{"compound": "Y4P3Se", "space_group": "I4/mmm", "method": "isotropic Eliashberg theory in r2SCAN", "Tc (isotropic Migdal–Eliashberg) [K]": 0.0}
{"compound": "Sr-Ca-Rh compound Sr₂CaRh", "space_group": "Cmcm", "method": "LDA", "atomic volume [Å^3/atom]": 31.5}